RPBE at r²SCAN's lattice predicts that the aluminum–oxygen complex (Al_Si–O_i) in c-silicon (charge +1, C2v symmetry, local vibrational mode: the highest of 3, shared by the defect's O and Al) has a harmonic wavenumber for a supercell of 64 lattice sites with single-k-point sampling of 622 cm-1.